DFT results

Sr2CrRuO6 (space group P4/mcc) | r2SCAN+U | theoretical lowest direct bandgap 0.81 eV